transition-state theory with Eckart tunneling on r2SCAN-D4//ωB97X-D3(BJ) gives the gas-phase reaction WF6 + SiCl(OSiH3)3 → WClF5 + SiF(OSiH3)3 (second reactant: a molecular model of a chloride; surface modeled: silica) (remark: not checked against measurements) a log10 of the high-pressure-limit rate constant (cm³ molecule⁻¹ s⁻¹) at 100 °C of -32.8, a log10 of the high-pressure-limit rate constant (cm³ molecule⁻¹ s⁻¹) at 200 °C of -29.2, a log10 of the high-pressure-limit rate constant (cm³ molecule⁻¹ s⁻¹) at 300 °C of -26.9 and a log10 of the high-pressure-limit rate constant (cm³ molecule⁻¹ s⁻¹) at 400 °C of -25.2.

r2SCAN+rVV10 predicts that the reaction N-H* + Ge(OMe)4 → N-Ge(OMe)3* + MeOH (first ligand exchange) on (0001)-oriented beta-Si3N4 with surface concentrations of 6.0 NH2/nm2 and 6.0 NH/nm2 (1.50 nm² cell) has a TS bond length of the new H-O bond of 1.24 angstrom, a TS bond length of the new Ge-N bond of 1.91 angstrom, a TS bond length of the scissile N-H bond of 1.26 angstrom, a TS bond length of the scissile Ge-O bond of 2.19 angstrom and a lower bound on the imaginary barrier frequency ω‡ of 976 cm⁻¹.

r2SCAN (VASP) predicts that Ga_Cd at the (0001) I2 stacking fault in cadmium(II) selenide (P63mc, hexagonal) (charge +1) has a net atomic charge of Ga from Bader analysis, site nearest the fault plane of 1.1 e, a d_min(Ga–Se) at the site closest to the fault plane of 2.454 angstrom, an off-center displacement of Ga at the site closest to the fault plane of 0.00 angstrom, a Bader charge on Ga in the bulk-like region far from the fault of 1.1 e, a d_min(Ga–Se) far from the fault of 2.454 angstrom and an off-site shift Δr(Ga) at a site remote from the fault of 0.00 angstrom.

r2SCAN-D4//ωB97X-D3(BJ) predicts that SiH2I2 + GeH3 → SiH2I + GeH3I (abstraction, gas phase) (remark: the same calculation in ωB97M-V missed its lab check on activation energies; the saddle lies below the separated products) has an enthalpy of the doublet transition state relative to the separated reactants at 298 K of 4.6 kJ/mol.

harmonic transition-state theory on rev-vdW-DF2 predicts that the reaction TiCpCl2* → TiCpCl* + Cl* on Si/Ti-terminated Ti5Si3(0001) (remark: this method missed its lab check on barriers; the program warned about an electronic state) has a log₁₀(k_−1/s⁻¹), reverse step, per site with θ = 1 for each reacting adsorbate, T = 300 °C of 4.5.

harmonic transition-state theory on RPBE//rev-vdW-DF2 gives Ir–CF3C(O)CC(CF3)O bond cleavage in adsorbed Ir(CF3C(O)CC(CF3)O) on Ir(100), with both fragments staying adsorbed a log₁₀ of the forward rate constant k_f (s⁻¹) at 200 °C of 4.8, a log₁₀ of the forward rate constant k_f (s⁻¹) at 300 °C of 6.3, a log₁₀ of the forward rate constant k_f (s⁻¹) at 400 °C of 7.4 and a log₁₀(k_−1/s⁻¹), reverse step, per site with θ = 1 for each reacting adsorbate, T = 300 °C of 6.9.

RPBE//r2SCAN+rVV10 gives the reaction In(CH3)3(g) → In(CH3)2* + CH3* (dissociative adsorption; In(CH3)2 goes to the Sb atom and CH3 to the In atom) at two bonded surface atoms (bare In and bare Sb) on clean (110) face of InSb (1.80 nm² cell) (remark: not checked against measurements) an adsorption energy of the reactant before it reacts (negative values mean binding) of 0.30 eV and a reaction energy with the separated reactants as the zero of energy, to the product of -0.11 eV.

RPBE//r2SCAN+rVV10 predicts that initially bare Ag(100), after adsorbing 0.8 F per nm² (1.33 nm² cell) (remark: r2SCAN+rVV10 missed its lab check on level shifts) has a Φ of 4.24 eV and a work function change relative to the unmodified surface of 0.19 eV.

ωB97M-V/SMD//B3LYP-D4 with no outer waters predicts that the aqueous conversion of [Cd(C2O4)(OH)(H2O)2]⁻ (distorted trigonal bipyramidal, singlet, ligand bound by 2 carboxyl O) to [Cd(C2O4)(OH)(H2O)]⁻ (tetrahedral, singlet, ligand bound by 2 carboxyl O) (balanced by liquid water; ligand, in any protonation state: oxalate) (remark: not checked against measurements) has a standard Gibbs energy difference (products − reactants) at 25 °C of 2.9 kJ/mol.

r2SCAN-D4//ωB97X-D3(BJ) gives the gas-phase protolysis Mo(CH2CHCH2)Cp(CO)2 + HN(CH3)2 → Mo(N(CH3)2)Cp(CO)2 + CH3CHCH2 (remark: the same calculation in ωB97M-V missed its lab check on activation energies) a singlet TS enthalpy relative to isolated reactants (T = 298 K) of 76.4 kJ/mol.

DFT (r2SCAN) gives hafnium diffusing by the vacancy mechanism in nickel disilicide (Fm-3m, cubic) (on Ni's site, paired with a vacancy of Ni) (remark: this method missed its lab check) an extrinsic diffusion activation energy (fixed vacancy concentration) of 1.79 eV.

HSE06 on r2SCAN geometries gives an O atom (neighbours Zn at 1.97 Å (which has 4 O), Zn at 2.04 Å (4 O), Zn at 2.04 Å (4 O), In at 2.26 Å (5 O); 2.97 Å from the defect) at an O vacancy with one H 2.4 Å away (charge 0; as H on metal; the missing O was bonded to 2 In and 1 Zn; the metals nearest to the vacant site are In at 1.8 Å, Zn at 1.8 Å, In at 2.4 Å, In at 3.1 Å and Zn at 3.7 Å) in amorphous In-Zn oxide (In:Zn = 1:2) (remark: a learned potential made the glass; this form is never the stable one in HSE06) an atomic s spin population ρ_s in the PAW sphere of 0.006 electrons and an atomic p spin population (PAW sphere) of 0.078 electrons.

HISS + one-dimensional multiphonon theory with HSE06 coupling predicts that Sn on Hf's site in HfSiO4 (I41/amd) (net spin 1 μB at charge -1 and 0 μB at charge -2) (remark: one charge is never the lowest (negative U); the repulsion is overstated; such values missed their lab check badly, and real capture can be far faster) has an electron trapping cross-section at 300 K, direct multiphonon mechanism, trap charge -1 before capture of 1.7e-21 cm².

DFT (r2SCAN) predicts that the 12 O atoms (those within 4 Å of the defect) at an O vacancy (charge 0; the missing O was bonded to 1 Ga and 3 Zn; nearest metals Zn at 1.2 Å, Ga at 1.9 Å, Zn at 2.3 Å, Zn at 2.6 Å and Zn at 3.6 Å) in amorphous In-Ga-Zn oxide (In:Ga:Zn = 2:1:2) (remark: not checked against measurements; a learned potential made the glass) has a mean O 1s binding energy shift in the initial-state approximation, relative to the same atoms without the defect of 0.11 eV.

DFT (r2SCAN) predicts that strontium and silicon co-doped AlN, hexagonal BN-like polymorph with planarity enforced, 8.33% and 8.33% of cation sites respectively (stress-free, one quasi-random Al40Sr4Si4N48 cell) (remark: not checked against measurements) has an a-axis lattice constant of 3.366 angstrom and a c-axis length of 4.259 angstrom.

hybrid DFT (HSE06) gives Si_Hf–W_Hf in m-hafnium dioxide (net spin 0 μB at charge +2 and 1 μB at charge +1) (remark: the host also self-traps holes; such values missed their lab check) a PL FWHM (0 K, hole capture, initial charge +1) of 0.53 eV.

PBEsol on r2SCAN+rVV10 geometries gives an unsupported 7-cation-layer Hf0.5Zr0.5O2 (100) slab cleaved from the tetragonal P42/nmc phase (indexed on a 3.6 × 3.6 × 5.2 Å cell, Hf and Zr in alternate planes, bare) (remark: not checked against measurements; it may have no barrier to the lower form; only metastable) a surface energy γ (mean of both faces) of 1.6 J m-2.

r2SCAN+rVV10 with PBEsol's Born charges and ε∞ predicts that rock-salt BaO with 2 Ca for Ba in 16 formula units (one quasi-random cell, stress-free, space group Fmmm, pseudocubic axes a ≤ b ≤ c, single domain at 0 K and fixed strain) (remark: this method missed its lab check; a very soft mode makes the permittivity uncertain along one axis; functionals disagree on whether it's polar; its symmetry isn't settled) has a lower bound on the mean static permittivity of 210, a static k-value in the a direction of 456, a lower bound on the static permittivity along b of 210 and a lower bound on the static permittivity along c of 210.

r2SCAN+rVV10 predicts that the etch step CF3I(g) → CF3 (on 1 Ge) + I (on 1 Ge) (CF3I breaking its C-I bond) on bare Ge(111), with adatoms and rest atoms (2×2) (1.66 nm² cell) (remark: its k-points omit Γ, so the gap may be too wide) has a calculated thin-slab energy gap before the reaction step, taking surface states into account of 0.59 eV, a calculated transition-state bandgap of the thin slab with surface states of 0.56 eV and a calculated electronic gap of the thin slab model with surface-bound products, counting surface states of 0.51 eV.

r2SCAN ΔSCF predicts that C_As–H_i in zinc-blende aluminium arsenide (charge -2, atom: As with 4 Al at 2.44 to 2.74 Å, 3.8 Å from the defect) (remark: such values missed their lab check; one k-point can split like atoms by about 0.3 eV) has an As 3d core-level shift (CLS) referenced to the ideal bulk crystal of -0.88 eV, an initial-state component of the arsenic 3d XPS chemical shift, referenced to the defect-free host of -0.83 eV and a final-state relaxation contribution to the As 3d BE shift from the perfect-lattice value of -0.05 eV.

hybrid DFT (HSE06) gives Ge on Al's site next to Zr on Al's site in wurtzite AlN (P63mc) (charge +1, spin 1/2, about Cs symmetry, nucleus: N with 1 Ge at 1.89 Å and 3 Al at 1.91 to 1.93 Å, 5.02 Å from the atom with the most spin) (remark: this charge is never the stable one) a ¹⁴N principal hyperfine coupling constant (smallest in magnitude) of 4.40 MHz, a ¹⁴N HFC principal value A_ii (second largest in magnitude) of 4.41 MHz, a largest-magnitude principal value of the ¹⁴N hyperfine tensor of 5.53 MHz and a part of the ¹⁴N hyperfine constant a_iso due to core-electron spin polarization of -0.25 MHz.

LDA on r2SCAN+rVV10 geometries predicts that a shorted capacitor of wurtzite Al0.67Sc0.33N (0001) on Pt(111) and under Hf-ended HfN(111) (8 cation planes thick, ordered alloy with zigzag chains of the rarer cation, fcc Pt and rock-salt HfN strained to fit the film, abrupt single-domain model) (remark: not checked against measurements; a band edge may be pinned at the Fermi level; such voltages were far off in lab checks, mostly with the wrong sign) has a built-in voltage (Φ_Bn,top − Φ_Bn,bottom)/q at D = 0 of -1.19 V.

r2SCAN+rVV10 predicts that Ru_3/(2×1)-O/Mo(110) (θ_O = 0.5 ML, O at 3-fold hollow sites) (lowest form found, including any reaction with the surface) (remark: this method missed its lab check; may include a change of the surface itself; it reacts with the surface, and a lower structure may well be missing) has an average adatom–adatom binding energy per atom of the cluster, isolated-adatom reference (positive = attractive) of 0.33 eV.

r2SCAN-D4//ωB97X-D3(BJ) gives the gas-phase abstraction Zr(N(CH3)2)4 + OH → Zr(CH3NCH2)(N(CH3)2)3 + H2O (remark: the same calculation in ωB97M-V missed its lab check on transition metals' reaction enthalpies) a ΔH of reaction at 298 K of -126.8 kJ/mol.